Calculated properties

PdSe2F (C2221) was studied in r2SCAN meta-GGA, where its frequency of the lowest Γ-point optical mode (negative values denote imaginary frequencies) equals 60.23 cm^-1. Within SOGGA, ZnIn2SnN4 (I-42m) is found to have a frequency of the lowest Γ-point optical mode (negative values denote imaginary frequencies) of 123.3 cm^-1. GdCuMnGe2 (I-4m2) was studied in GGA-PBEsol, where its frequency of the lowest Γ-point optical mode (negative values denote imaginary frequencies) equals 103.8 cm^-1. Within r2SCAN meta-GGA, Zn4S2SeTe (Pm) (+1.6% uniaxial strain along [100]) is found to have a frequency of the lowest Γ-point optical mode (negative values denote imaginary frequencies) of 50.97 cm^-1, a direction-averaged optical dielectric constant of 6.270 and an isotropically averaged refractive index n(λ → ∞) of 2.504. Within GGA-PBEsol, SnCdS2 (R-3m) is found to have a frequency of the lowest Γ-point optical mode (negative values denote imaginary frequencies) of 69.81 cm^-1. Within PET-OMat-S (machine-learned potential), MgPbSnS3 (P3m1) is found to have a frequency of the lowest Γ-point optical mode (negative values denote imaginary frequencies) of 49.40 cm^-1. ZnCdAl2Cl8 (P1) was studied in rVV10, where its frequency of the lowest Γ-point optical mode (negative values denote imaginary frequencies) equals 32.43 cm^-1. Within HSE06 hybrid DFT, HfIrCu (Cmcm) (under biaxial strain of +0.8% in the (010) plane) is found to have a frequency of the lowest Γ-point optical mode (negative values denote imaginary frequencies) of 81.51 cm^-1. Within r2SCAN+D3(BJ), Te2As2S (R-3m) is found to have a frequency of the lowest Γ-point optical mode (negative values denote imaginary frequencies) of 47.66 cm^-1. ScZrF6 (Fm-3m) was studied in SevenNet-0 (machine-learned potential), where its frequency of the lowest Γ-point optical mode (negative values denote imaginary frequencies) equals -28.62 cm^-1. AuPd2Zn (P4/mmm) was studied in HISS (remark: doubtful: it relaxed to a cell whose proportions differ from the given one's by over 8%), where its frequency of the lowest Γ-point optical mode (negative values denote imaginary frequencies) equals 62.59 cm^-1. Ca2AgIn (P4/mmm) was studied in HSE06 hybrid DFT (remark: doubtful: the k-mesh, or the interpolation on it, may be too coarse), where its frequency of the lowest Γ-point optical mode (negative values denote imaginary frequencies) equals 59.48 cm^-1.